Computed values

Q: What does PBEsol + Landauer transport give for interstitial C at the (8 -9 1 12)/(3 2 -5 -18) asymmetric grain boundary (64°) of hcp Ru (stability rank 3 (of 106 sites, from the most stable down) by ML interatomic potential, 0.8 solute atoms per nm² of area) (remark: the same calculation in r2SCAN missed its lab check on pure metals' clean boundaries)?
A: The Δγ_GB (specific resistance change from the clean GB) is -0.010 fΩ m², the area-normalized resistance is 0.682 fΩ m², the mean electron reflectance with the (8 -9 1 12) grain as the incident side is 53.0 %, the mean electron reflectance with the (3 2 -5 -18) grain as the incident side is 54.9 % and the ballistic Landauer conductance per unit area is 0.7909 ×10¹⁵ S/m².

Task: estimate the r²SCAN + Landauer transport result for C impurity at the fcc Cu Σ9 (221)[1-10] symmetric tilt GB (interstitial solute, 1.3×10¹⁴ atoms/cm²) (remark: this method missed its lab check on pure metals' clean boundaries; may not be converged).
Answer: Δγ_GB (specific resistance change from the clean GB) 0.074 fΩ m², area-normalized resistance 0.322 fΩ m², average reflection probability R 26.9 % and ballistic Landauer conductance per unit area 0.8333 ×10¹⁵ S/m²

Q: What does PBEsol + Landauer transport give for W at the Σ13 (510)[001] symmetric tilt grain boundary in bcc Mo (substituting for Mo, 1.32 solute atoms per nm²) (remark: the same calculation in r2SCAN missed its lab check on pure metals' clean boundaries; the solute hardly binds there; the solute's site lies off the boundary plane; may not be converged)?
A: The Δγ_GB (specific resistance change from the clean GB) is 0.010 fΩ m², the area-normalized resistance is 0.571 fΩ m², the average reflection probability R is 42.0 % and the ballistic Landauer conductance per unit area is 0.7368 ×10¹⁵ S/m².

Q: What does LDA + Landauer transport give for substitutional Mn on Al sites at the Σ3 (112)[1-10] STGB in CsCl-structured NiAl (with 4.98 solute atoms per square nanometre) (remark: the same calculation in r2SCAN missed its lab check on pure metals' clean boundaries; what a magnetic solute adds depends strongly on the functional; may not be converged)?
A: The Δγ_GB (specific resistance change from the clean GB) is 0.289 fΩ m², the area-normalized resistance is 0.562 fΩ m², the average reflection probability R is 37.2 % and the ballistic Landauer conductance per unit area is 0.6611 ×10¹⁵ S/m².